Compound & Space group & Method & E_f [eV/atom] & lab value \\
\hline
PtTe & R-3m, no. 166 & BLYP & -0.3 & - \\
calcium metagermanate perovskite & Pnma, no. 62 & PBE0 & -2.3 & CaGeO3 (triclinic, P-1): formation enthalpy -1285.3 kJ/mol (298 K) \\
beta-RuP4 & P-1 & optB88-vdW & -0.4 & - \\
α-copper(I) azide & - & r2SCAN-L & 0.6 & formation enthalpy 66.7 kcal/mol (298 K) \\